Simulation summary

cubic barium zirconium oxide by PBEsol -> lowest optical phonon at the zone centre (negative if imaginary) 109.4 cm⁻¹
HfPtS4 (P2/m), (100) biaxial strain, ε = -2.4% by GW (G₀W₀@LDA) (remark: doubtful: the step to a band edge, which was taken from another method's bands, may not hold here) -> calculated smallest direct gap 1.512 eV
SiGeN2O (P21), +2% biaxial strain in the (100) plane by PBEsol -> lowest optical phonon at the zone centre (negative if imaginary) 149.9 cm⁻¹, mean electronic relative permittivity 3.706, long-wavelength refractive index (mean over directions) 1.925
RuMn (Pm-3m) by PBE (remark: without LO-TO splitting) -> highest zone-center phonon 220 cm⁻¹